First-principles data

| compound | symmetry | case | functional | result |
|---|---|---|---|---|
| TaO2I | No. 63 | - | HSE06 | calculated least direct gap 1.85 eV |
| NaRhS2 | R-3m | - | TASK | calculated excess of the least direct gap over the band gap in TASK 0.11 eV |
| Be2AuN | No. 122 | - | r2SCAN | density 8.29 g/cm³; energy above competing phases 301 meV/atom; cohesive energy 4.46 eV/atom; states at Fermi level 0.07 per eV per atom |
| C7H4NCl | No. 25 | - | r2SCAN+D4 | volume 19.0 Å³/atom |
| W2GdN4 | No. 7 | - | r2SCAN | calculated band gap 0.00 eV |
| AlNiSi | No. 139 | no spin | r2SCAN | density 4.58 g/cm³; cohesive energy 4.73 eV/atom; states at Fermi level 0.254 per eV per atom |
| Au3KS2 | No. 164 | - | DD-r2SCANH with spin-orbit coupling | calculated band gap 2.18 eV |
| GePO2F5 | I212121 | - | r2SCAN | volume 15.6 Å³/atom |